First-principles data

Formula & Case & Functional & Remark & avg. bond length (stretching bonds) [angstrom] \\
\hline
amorphous SiO2 with 4.1 OH/nm² & band of the Si-O stretch of OH bonded to Si (mixed with the symmetric Si-O stretch of OH bonded to Si; motion of the slab's own bonds; the 3rd highest in wavenumber of 3 such; one mode per cell) at the reacting site after the step O-H* + SiMe3Cl → O-SiMe3* + HCl, cell area 1.5 nm² & rev-vdW-DF2 & one small patch, and a learned potential made the glass; the product may have lower forms & 1.646 \\